Task: estimate the DFT (r2SCAN) result for FeNi$_2$Rh (I4/mmm, tetragonal).
Answer: electronic DOS at the Fermi energy 0.38 per eV per atom

Q: What does DFT (r2SCAN) give for CeFeH$_5$ (Immm, orthorhombic)?
A: The electronic DOS at the Fermi energy is 0.42 per eV per atom.

Task: estimate the DFT (r2SCAN) result for Ba4MgAg (P4/mmm).
Answer: electronic DOS at the Fermi energy 0.86 per eV per atom

Q: What does DFT (r2SCAN) give for La2IrSi3 (P6/mmm)?
A: The electronic DOS at the Fermi energy is 0.33 per eV per atom.

Task: estimate the DFT (r2SCAN) result for Sr$_2$CuP$_2$ (C2/m, monoclinic).
Answer: electronic DOS at the Fermi energy 0.026 per eV per atom

Task: estimate the DFT (r2SCAN) result for BaSrAu10 (Pmmm).
Answer: electronic DOS at the Fermi energy 0.38 per eV per atom

Q: What does DFT (r2SCAN) give for ScCoIn5 (P4/mmm)?
A: The electronic DOS at the Fermi energy is 0.36 per eV per atom.

Task: estimate the DFT (r2SCAN) result for AgGa$_8$Al$_5$ (I-4, tetragonal).
Answer: electronic DOS at the Fermi energy 0.37 per eV per atom

Q: What does DFT (r2SCAN) give for CoRhS$_4$ (P2$_1$/c, monoclinic)?
A: The electronic DOS at the Fermi energy is 0.23 per eV per atom.

Task: estimate the DFT (r2SCAN) result for ScIrZn$_2$ (I4/mmm, tetragonal).
Answer: electronic DOS at the Fermi energy 0.31 per eV per atom

Task: estimate the r2SCAN+rVV10 result for V$_2$MoTe$_6$ (C2/m, monoclinic).
Answer: electronic DOS at the Fermi energy 0.18 per eV per atom

Task: estimate the DFT (r2SCAN) result for Ag$_5$Zn$_4$Ga$_2$ (C2/m, monoclinic).
Answer: electronic DOS at the Fermi energy 0.24 per eV per atom

Task: estimate the DFT (r2SCAN) result for ThRhGa (P-62m, hexagonal).
Answer: electronic DOS at the Fermi energy 0.59 per eV per atom

Task: estimate the DFT (r2SCAN) result for Ir2Cu2Zn3 (P-1).
Answer: electronic DOS at the Fermi energy 0.45 per eV per atom

Q: What does DFT (r2SCAN) give for Ni$_3$InSnSe$_2$ (R-3m, rhombohedral)?
A: The electronic DOS at the Fermi energy is 0.49 per eV per atom.

Q: What does DFT (r2SCAN) give for magnesium (Mg) (P6$_3$/mmc, hexagonal)?
A: The electronic DOS at the Fermi energy is 0.44 per eV per atom.

Q: What does r2SCAN+rVV10 give for Y$_6$Sn$_2$AsTe$_3$ (C2/m, monoclinic)?
A: The electronic DOS at the Fermi energy is 0.21 per eV per atom.

Q: What does DFT (r2SCAN) give for Ta$_3$W (Pm-3n, cubic)?
A: The electronic DOS at the Fermi energy is 1.22 per eV per atom.

Q: What does DFT (r2SCAN) give for Rh4In3Al (P4/mmm)?
A: The electronic DOS at the Fermi energy is 0.28 per eV per atom.

Task: estimate the DFT (r2SCAN) result for MoPt$_6$Ag (P4/mmm, tetragonal).
Answer: electronic DOS at the Fermi energy 0.78 per eV per atom

Q: What does DFT (r2SCAN) give for Ca$_2$AuZn (P2$_1$/m, monoclinic)?
A: The electronic DOS at the Fermi energy is 0.67 per eV per atom.

Q: What does DFT (r2SCAN) give for USeS (Pnma)?
A: The electronic DOS at the Fermi energy is 0.016 per eV per atom.

Task: estimate the DFT (r2SCAN) result for Ca$_2$AgZnN (P2$_1$/m, monoclinic).
Answer: electronic DOS at the Fermi energy 0.33 per eV per atom

Q: What does DFT (r2SCAN) give for Y$_3$Mg$_2$Ag (P4/mmm, tetragonal)?
A: The electronic DOS at the Fermi energy is 0.79 per eV per atom.